Q: What does DFT (r2SCAN) give for an In-on-Si substitution (In(Si)) (site 5 of 7) in SnSi7C8 in Cm, no. 8 (on 1 of 14 sublattice sites) (remark: doubtful)?
A: The net magnetic moment of the simulation cell (spin only) is 0.123 μB and the largest single-site spin moment (m_max) is 0.031 μB.

Q: What does LDA+U give for Ag substituting for Zn in MgZnO2 in P-4m2 (1 in 8)?
A: The net magnetic moment of the simulation cell (spin only) is 1 μB and the largest single-site spin moment (m_max) is 0.310 μB.